{"compound": "(1 1 0)-oriented B₂CoMnNi₂ surface", "space_group": "Fmm2, orthorhombic", "system": "film thickness 7.2 Å", "method": "PW91", "magnetization M [μ_B/atom]": 0.63}
{"compound": "AsFe₂I", "space_group": "P4mm, tetragonal", "method": "LDA", "magnetization M [μ_B/atom]": 1.16}